Calculated properties

* MnAu3, (0001) film, about 9 Å thick: DFT (r2SCAN) (remark: not the ground state) largest on-site spin moment 4.516 μB
* Mg<sub>2</sub>Ga<sub>2</sub>AlVS<sub>6</sub>Se<sub>2</sub> in No. 8: hybrid DFT (HSE06) largest on-site spin moment 1.889 μB, median optical transition energy 7.729 eV
* 12R-Ba4CeMn3O12: DFT (r2SCAN) (remark: not the ground state) largest on-site spin moment 2.480 μB
* La<sub>5</sub>CuBi<sub>3</sub> in No. 193, Co substitutional on Cu, sublattice concentration 1/4: BLYP largest on-site spin moment 0.004 μB
* NaSrCuF<sub>6</sub> in No. 149: WC largest on-site spin moment 1.114 μB
* LiCrSe<sub>2</sub> in No. 166, (11-20) surface plane, thickness t = 3.7 Å: PBEsol+U+SOC largest on-site spin moment 3.474 μB, maximum magnitude of the site-projected orbital moment 0.016 μB
* CdHgTe2 in P3m1, neutral Cd-on-Te antisite (site 6 of 6), 36-atom cell: DFT (LDA) largest on-site spin moment 0.001 μB
* NiCN<sub>2</sub> in No. 63: HSE12s largest on-site spin moment 1.686 μB
* PuBr<sub>3</sub> in No. 63: r2SCAN+D3(BJ) largest on-site spin moment 4.799 μB
* Cs2IrCl4Br2 in No. 139, (1 0 0)-oriented surface, 14.8 Å thick film: HSE12 largest on-site spin moment 0.702 μB
* MgVO<sub>3</sub> in No. 63, (010) surface plane, thickness t = 5.1 Å: DFT (r2SCAN) largest on-site spin moment 0.763 μB
* M-GdTaO<sub>4</sub>: hybrid DFT (HSE06) largest on-site spin moment 6.937 μB
* RbLiRuF<sub>6</sub> in No. 149: DFT-PBEsol largest on-site spin moment 1.271 μB
* VSe<sub>2</sub> in No. 187: r2SCAN+rVV10 largest on-site spin moment 1.120 μB
* Ce<sub>2</sub>O<sub>2</sub>S in No. 164: HSE12s largest on-site spin moment 0.912 μB
* ordered CuSn<sub>0.5</sub>Si<sub>0.5</sub>F<sub>6</sub> in No. 2: B3PW91 largest on-site spin moment 0.860 μB